Calculated properties

r²SCANh gives Ag7Cd16Ga9S32 (space group Cm) (no spin) a volume of 23.6 Å³ per atom.